We ran r²SCAN+U on HgGe7V16O48 in P-1 (remark: the magnetic order is undecided) and found that its net spin moment is 0.19 μB per atom. We ran r²SCAN+rVV10 on VAlGe in Fdd2 and found that its net spin moment is 0.00 μB per atom. When Mo6Se7 in P1 is calculated with r²SCAN, the net spin moment is 0.00 μB per atom. We ran r²SCAN+rVV10 on Zn2In2GaAs3Te2 in C2 and found that its net spin moment is 0.00 μB per atom. When KMo3N4 in P-3m1 is calculated with r²SCAN, the net spin moment is 0.00 μB per atom. We ran HSE06+D3 on WMo2S14 in C2 and found that its net spin moment is 0.00 μB per atom. When Sr3YBiSe3 in I-43m is calculated with r²SCAN, the net spin moment is 0.00 μB per atom. When Mg2HfO4 in P4122 is calculated with r²SCAN+rVV10, the net spin moment is 0.00 μB per atom. We ran r²SCAN+rVV10 on La4Re6O19 in I23 and found that its net spin moment is 0.00 μB per atom. When Mn3Pd2 in C2/m is calculated with r²SCAN+rVV10, the net spin moment is 0.00 μB per atom. When WTeS in Pnnm is calculated with r²SCAN+rVV10, the net spin moment is 0.00 μB per atom. When Ba7Ti32TeO72 in Amm2 is calculated with r²SCAN, the net spin moment is 0.00 μB per atom. When hafnium oxide in P63/mmc is calculated with HSE06+D3, the net spin moment is 0.00 μB per atom. When Mo6Re in C2/m is calculated with r²SCAN, the net spin moment is 0.00 μB per atom. We ran r²SCAN on HfGeO4 in I41/a and found that its net spin moment is 0.00 μB per atom. When copper aluminum ditelluride in Pna21 is calculated with r²SCAN+rVV10, the net spin moment is 0.00 μB per atom. When TiNbRh2 in I4/mmm is calculated with r²SCAN (remark: the magnetic order is undecided), the net spin moment is 0.00 μB per atom. We ran r²SCAN+rVV10 on TcAs2 in Im-3m and found that its net spin moment is 0.00 μB per atom. When MgIr3O6 in P21 is calculated with r²SCAN, the net spin moment is 0.00 μB per atom. We ran r²SCAN+U on NiSc2TiO6 in R3 (remark: the magnetic order is undecided) and found that its net spin moment is 0.20 μB per atom. We ran HSE on BaAu2O4 in I41/a and found that its net spin moment is 0.00 μB per atom. We ran r²SCAN on LiAuSi in F-43m and found that its net spin moment is 0.00 μB per atom. When LuRhO3 in Pca21 is calculated with r²SCAN, the net spin moment is 0.00 μB per atom. We ran r²SCAN+U+rVV10 on CrMoO6 in P21/m and found that its net spin moment is 0.00 μB per atom.